r²SCAN+rVV10 run on FeCN3H6S2 [C2/c] finished: V/N = 12.0 Å^3/atom
r2SCAN meta-GGA run on Ca3O4Sn [Pmc21] finished: V/N = 15.2 Å^3/atom
r2SCAN meta-GGA run on Ge3N5Ti [R-3m] finished: V/N = 11.9 Å^3/atom
r2SCAN meta-GGA run on Gd2Ge2Sc [P4/mbm] finished: V/N = 23.4 Å^3/atom